Calculated properties

* FePTe3, two-dimensional (2D) nanosheet: rSCAN ionization potential 5.14 eV
* SrBi2O4, sheet, +0.75% biaxial strain in its plane: HSE06@PBE ionization potential 5.86 eV
* PbCl2, two-dimensional (2D) nanosheet: PBEsol ionization potential 7.26 eV
* ScCl3, two-dimensional (2D) nanosheet, lattice fixed to that of FeCl3: LDA+U ionization potential 7.88 eV
* SnPbF8, two-dimensional (2D) nanosheet: PW91 ionization potential 10.44 eV
* Ga6Te3Se2S, two-dimensional (2D) nanosheet, +3% uniaxial strain along the shortest lattice vector: PBE0 (remark: doubtful) ionization potential 6.36 eV
* GeAsSe, sheet, +1% uniaxial strain in its plane, at right angles to a shortest lattice vector: PBEsol ionization potential 5.69 eV
* Sr3SnO4, sheet: SCAN (remark: doubtful) ionization potential 3.15 eV
* Sn2SSe, two-dimensional (2D) nanosheet: PBE (remark: doubtful) ionization potential 4.63 eV
* SnPtS2Se2, sheet: r2SCAN (remark: doubtful) ionization potential 5.73 eV
* Bi3SbS6, two-dimensional (2D) nanosheet: PBE (remark: doubtful) ionization potential 6.13 eV
* Re2MoS5Se, sheet: PBE (remark: doubtful) ionization potential 4.71 eV
* WSTe, two-dimensional (2D) nanosheet: r2SCAN (remark: doubtful) ionization potential 4.41 eV
* SbInSe2Te, sheet: r2SCAN (remark: doubtful) ionization potential 5.35 eV
* Mo3S4Se2, two-dimensional (2D) nanosheet: HSE06 (remark: doubtful) ionization potential 5.88 eV
* WMoO6, two-dimensional (2D) nanosheet, +2.4% in-plane biaxial strain: LDA (remark: doubtful) ionization potential 8.35 eV
* ZrSSe, two-dimensional (2D) nanosheet, +2% in-plane biaxial strain: HSE06@PBE (remark: doubtful) ionization potential 6.44 eV
* AlOCl, two-dimensional (2D) nanosheet: PBEsol ionization potential 7.85 eV
* NbMo2ReS8, two-dimensional (2D) nanosheet, +1% in-plane biaxial strain: RPBE ionization potential 5.47 eV
* Sb4SSe5, two-dimensional (2D) nanosheet: r2SCAN ionization potential 5.45 eV
* CdMgCl4, two-dimensional (2D) nanosheet: PBE ionization potential 7.96 eV
* Al2SeS, sheet: HSE06@PBE (remark: doubtful) ionization potential 6.59 eV
* GeSb2Te4, sheet: PBEsol (remark: doubtful) ionization potential 5.07 eV
* SnSc2Te4, two-dimensional (2D) nanosheet: PBEsol ionization potential 5.20 eV
* Bi2InSbTe6, two-dimensional (2D) nanosheet: PBE (remark: doubtful) ionization potential 5.15 eV
* Bi2S3, two-dimensional (2D) nanosheet: SCAN ionization potential 6.64 eV
* InS, two-dimensional (2D) nanosheet, +1.2% uniaxial strain along the shortest lattice vector: AM05 ionization potential 6.28 eV
* SnHgBi4Te8, two-dimensional (2D) nanosheet: PBEsol (remark: doubtful) ionization potential 5.21 eV
* In2Te3, sheet, on the lattice of Sb2Te3: PBE ionization potential 4.71 eV
* SnSe, two-dimensional (2D) nanosheet: HSE03 ionization potential 4.31 eV
* SnSiS2Se2, sheet: PBEsol (remark: doubtful) ionization potential 6.08 eV
* Mo2SSe3, sheet: LAK (remark: doubtful) ionization potential 5.43 eV